Within PBEsol, at 300 K with vibrations, Zr2CSe MAX phase in P63/mmc, No. 194 is found to have a PBEsol volume at room temperature including vibrational effects of 16.12 Å³ per atom.